DFT results

orthorhombic GeTi₃O₈ (space group #47) (with the lattice vectors of HfTi₃O₈) was studied in DFT-r2SCAN, where its hole effective mass (harmonic mean over directions) equals 2.000 m₀.

Cd2Mg3S3Se2 (space group R3m) was studied in DFT-PBEsol, where its calculated minimum vertical band gap equals 1.705 eV.

trigonal Hg₂Sb₂Te₅ (space group #164) was studied in rev-vdW-DF2, where its calculated VBM–CBM gap equals 0.00 eV.

orthorhombic V₃SiO₈ (space group #23) was studied in PBE+U, where its formation enthalpy equals -2.48 eV atom⁻¹.

Within r2SCAN+D3(BJ), Mo3ReS4Te4 (space group Pm) (at 0.5 GPa) is found to have a cell volume per atom of 21.1 Å3/atom.

cubic SiGe (space group #225) was studied in DFT-r2SCAN, where its cell volume per atom equals 17.6 Å3/atom.

NiAg2In (space group P3m1) was studied in PET-OMat-S (machine-learned potential) (remark: without LO-TO splitting), where its highest-frequency Γ mode without LO–TO splitting equals 223 cm^-1.

Within MACE-MPA-0 (machine-learned potential), hexagonal EuCo₂Al₉ (space group #191) ([11̄00] axis strained by +4.5%, remaining dimensions unchanged) is found to have a strain energy of 13.96 meV per atom and a uniaxial stress (tension positive) of 5.500 GPa.

Within PBE+D3(BJ), monoclinic Ti₄S₇Te (space group #6) (+1% biaxial strain parallel to (001)) is found to have a strain energy of 1.689 meV per atom and a ⟨σ∥⟩ (tension positive) of 1.524 GPa.

monoclinic Hf₄AgZnAl₆ (space group #12) was studied in LAK, where its density of electronic states g(E) within roughly 0.4 eV on either side of the Fermi level equals 0.491 states/eV per atom.

Within DFT-PBE, cubic RbSnBr₃ (space group #221) ((111) in-plane biaxial strain of +1%, no out-of-plane cell relaxation) is found to have a hole effective mass (harmonic mean over directions) of 0.074 m₀, a strain energy of 0.911 meV per atom and a ⟨σ∥⟩ (tension positive) of 0.401 GPa.

Within DFT-r2SCAN, tetragonal Hf₃ZrCN₃ (space group #107) (remark: doubtful: it includes the strain energy of another functional's geometry) is found to have a formation enthalpy of -1.83 eV atom⁻¹.

Within DFT-PBE, monoclinic HfNb₂CN₂ (space group #12) (remark: doubtful: it includes the strain energy of another functional's geometry) is found to have an energy relative to the Immm ordering of -24.91 meV per atom.

Within PET-OMat-S (machine-learned potential), smithsonite (ZnCO3) (space group R-3c) (-1% biaxial strain in the (10-10) plane) is found to have a strain energy of 1.309 meV per atom and a ⟨σ∥⟩ (tension positive) of -2.134 GPa.

A two-dimensional crystal of TaMoO₄ (biaxially strained in plane by +0.75%) was studied in LDA+U, where its density of electronic states g(E) within roughly 0.2 eV on either side of the Fermi level equals 0.283 states/eV per atom.

orthorhombic Co₇Ni (space group #25) ((001) in-plane biaxial strain of +1.5%, no out-of-plane cell relaxation) was studied in WC, where its total magnetic moment per atom equals 1.51 μB/atom.

Within DFT-PBE, monoclinic MgSnGe₂N₄ (space group #8) is found to have an electron effective mass m* of 0.54 m₀.

tetragonal Ga₂AsBi (space group #115) ((110) in-plane biaxial strain of -2.25%, no out-of-plane cell relaxation) was studied in SevenNet-0 (machine-learned potential), where its strain energy equals 8.614 meV per atom and its ⟨σ∥⟩ (tension positive) equals -2.291 GPa.

rhombohedral Si₆C (space group #160) (under uniaxial strain of -0.75% in the [112̄0] direction) was studied in GFN1-xTB (tight binding), where its cell volume per atom equals 18.9 Å3/atom.

SnSi9 (space group I-4) was studied in GFN1-xTB (tight binding), where its elastic stiffness coefficient c13 equals 65.10 GPa, its elastic stiffness coefficient c33 equals 128.8 GPa, its elastic stiffness coefficient c44 equals 54.00 GPa, its Hill-averaged Poisson ratio equals 0.284, its empirical-model Hv equals 6.560 GPa and its polycrystalline P-wave velocity equals 7.275 km s⁻¹.

Within DFT-PBEsol, hexagonal Li₃P (space group #194) (+1% biaxial strain parallel to (0001)) (remark: without LO-TO splitting) is found to have a highest-frequency Γ mode without LO–TO splitting of 488 cm^-1.

monoclinic SnTi₂O₆ (space group #5) was studied in DFT-PBEsol, where its cell volume per atom equals 18.8 Å3/atom.

Within DFT-PBE, Rb2WCl3I3 (space group R3m) (remark: doubtful: it includes the strain energy of another functional's geometry) is found to have a formation enthalpy of -1.32 eV atom⁻¹.

monoclinic GeHf₂O₆ (space group #5) was studied in DFT-PBEsol (remark: doubtful), where its hole effective mass (harmonic mean over directions) equals 3.247 m₀.

Within DFT-r2SCAN, BaPbNb2O6 (space group P4/mmm) is found to have a cell volume per atom of 13.6 Å3/atom.

Within DFT-PBE, tetragonal In₃PAs₂ (space group #119) is found to have a lowest zone-centre optic mode frequency (negative when imaginary) of 49.09 cm^-1.

Within PBE+U, triclinic Fe₂Mn₃V₄O₁₈ (space group #2) is found to have a formation enthalpy of -2.03 eV atom⁻¹.

Within DFT-PBEsol, InAl3O6 (space group Cm) (+0.8% biaxial strain in the (001) plane) is found to have a unit-cell edge length a of 11.13 Å, a unit-cell parameter b of 2.994 Å, a length of lattice vector c of 6.298 Å, a D_calc of 4.795 g/cm^3, a mean NN distance of 1.867 Å and a minimum distance from In to its nearest neighbors of 2.021 Å.

Within DFT-r2SCAN, hexagonal Pt₆SnGeSi (space group #174) is found to have a density of electronic states g(E) within roughly 0.2 eV on either side of the Fermi level of 0.181 states/eV per atom.

Within SevenNet-0 (machine-learned potential), trigonal Cu₂AlGaSe₄ (space group #164) (remark: without LO-TO splitting) is found to have a highest-frequency Γ mode without LO–TO splitting of 344 cm^-1.

TiTaSi4 (space group F222) (-2% biaxial strain in the (010) plane) was studied in PET-OMat-S (machine-learned potential), where its strain energy equals 16.29 meV per atom and its ⟨σ∥⟩ (tension positive) equals -9.378 GPa.

Within HSE06@PBE, rhombohedral KLiNb₂O₆ (space group #146) is found to have a calculated VBM–CBM gap of 4.51 eV.